Simulation summary

Ti3PtAl4 [Pm]
functional: GGA-PBEsol
average of the 9 shortest interatomic distances from the Al site: 2.750 angstrom